Calculated properties

We ran harmonic transition-state theory on optB88-vdW//rev-vdW-DF2 on the reaction Ru(EtCp)2* + H* → Ru(EtCp)* + EtCpH* on Ru(10-15) precovered with 11.8 H per nm² (1.69 nm² cell, EtCpH: 1-ethylcyclopentadiene) (remark: the same calculation in rev-vdW-DF2 missed its lab check on clean surfaces' barriers; an adsorbate's ring lies on the surface, and has nearly left its metal; an adsorbed state may be short-lived; the barrier may be too low, as DFT didn't follow the whole path; DFT didn't follow the whole path; may be too fast, as any rise to the separated fragments isn't counted) and found that its 200 °C forward rate constant per site at unit coverages, log10(k/s⁻¹) is 2.3, its 300 °C forward rate constant per site at unit coverages, log10(k/s⁻¹) is 4.2 and its 400 °C forward rate constant per site at unit coverages, log10(k/s⁻¹) is 5.6.

We ran harmonic transition-state theory on RPBE//rev-vdW-DF2 on H–acac bond cleavage in adsorbed Hacac to give acac* and H* on the (100) face of Ir (Hacac: acetylacetone (enol), acac: acetylacetonate) and found that its 200 °C forward rate constant, log10(k/s⁻¹) is 6.0, its 300 °C forward rate constant, log10(k/s⁻¹) is 7.4, its 400 °C forward rate constant, log10(k/s⁻¹) is 8.3, its log10(k_rev/s⁻¹) at 300 °C, per site at unit coverages is 4.5 and its log10 of the reaction probability per gas-surface collision at 300 °C is -9.6.

We ran harmonic transition-state theory on rev-vdW-DF2 on the elementary step N2H4* → NH2NH* + H* on Rh(111) precovered with 1.3 cyclopentadienyl groups per nm² (1.57 nm² cell) (remark: this method missed its lab check on clean surfaces' barriers) and found that its 200 °C forward rate constant, log10(k/s⁻¹) is 7.0, its 300 °C forward rate constant, log10(k/s⁻¹) is 8.1, its 400 °C forward rate constant, log10(k/s⁻¹) is 8.8 and its log10(k_rev/s⁻¹) at 300 °C, per site at unit coverages is 3.4.